First-principles data

Within PBEsol, CsRbS [P63/mmc] is found to have a formation energy from the elements of -1.00 eV atom⁻¹.

Within PBEsol, ordered MgS0.5Te0.5 [R3m] is found to have a formation energy from the elements of -1.07 eV atom⁻¹.

Within r2SCAN+D3(BJ), Ga3AlP3Sb [R3m] (remark: doubtful: it includes the strain energy of another functional's geometry) is found to have a formation energy from the elements of -0.41 eV atom⁻¹.

Pt3Ge2 [P-3m1] was studied in HSE06, where its formation energy from the elements equals -0.45 eV atom⁻¹.

Within LDA, MgV2S5O [Cm] (remark: doubtful: it includes the strain energy of another functional's geometry) is found to have a formation energy from the elements of -1.07 eV atom⁻¹.

Within r²SCAN, Ni2SnPbO6 [R3] is found to have a formation energy from the elements of -1.27 eV atom⁻¹.

Within SCAN+rVV10, Ta3NbV2N6 [P-6] is found to have a formation energy from the elements of -1.29 eV atom⁻¹.

Within MS1, CeNiO3 [R-3c] (remark: not the ground state; doubtful: it includes the strain energy of another functional's geometry) is found to have a formation energy from the elements of -2.31 eV atom⁻¹.

Within LDA, Ga2AlB2As5 [R3m] (remark: doubtful: it includes the strain energy of another functional's geometry) is found to have a formation energy from the elements of -0.04 eV atom⁻¹.

Within PET-OMat-S (machine-learned potential), Ge3SSe2 [C2/c] is found to have a formation energy from the elements of -0.20 eV atom⁻¹.

Within vdW-DF-C09, RbZnAuS2 [Cmme] is found to have a formation energy from the elements of -0.89 eV atom⁻¹.

TlCuHfSe3 [Cmcm] was studied in PBEsol, where its formation energy from the elements equals -0.85 eV atom⁻¹.

Ba2Zn3S5 [Cmmm] was studied in r²SCAN, where its formation energy from the elements equals -1.26 eV atom⁻¹.

Hf2SnPtSe8 [P3m1] was studied in optB86b-vdW (remark: doubtful: it includes the strain energy of another functional's geometry), where its formation energy from the elements equals -0.85 eV atom⁻¹.

Within HSE06, PbMgCd2Zn2Se6 [Cm] is found to have a formation energy from the elements of -0.82 eV atom⁻¹.

Ca3Zn3BiAs2H3 [R3] was studied in PBEsol+D3, where its formation energy from the elements equals -0.63 eV atom⁻¹.